## gas-phase dissociative ionization e⁻ + Zr(NMe2)(OH)2 → Zr(OH)2 + NMe2⁺ (rearranged) + 2 e⁻
PBE0-D3(BJ)//ωB97X-D3(BJ) results
remark: not checked against measurements; a ground state's spin is unsure
thermodynamic energy threshold E$_{thr}$ at 0 K: 9.81 eV

## gas-phase ion-pair formation e⁻ + CH2NMe2 → NMe2⁺ (rearranged) + CH2⁻ + e⁻, parent molecule: dimethylaminomethyl radical
B2GP-PLYP-D3(BJ)//ωB97X-D3(BJ) results
remark: not checked against measurements
thermodynamic energy threshold E$_{thr}$ at 0 K: 9.25 eV

## gas-phase dissociative ionization e⁻ + Co(NH2)(iPr-amd) → Co(iPr-amd) + NH2⁺ + 2 e⁻, iPr-amd: N,N'-diisopropylacetamidinato
ωB97M-V//ωB97X-D3(BJ) results
remark: not checked against measurements
thermodynamic energy threshold E$_{thr}$ at 0 K: 14.76 eV

## gas-phase dissociative electron attachment e⁻ + Ni(allyl)(hfac) → Ni(allyl) + hfac⁻, hfac: hexafluoroacetylacetonato
ωB97M-V//ωB97X-D3(BJ) results
remark: not checked against measurements
thermodynamic energy threshold E$_{thr}$ at 0 K: 0.83 eV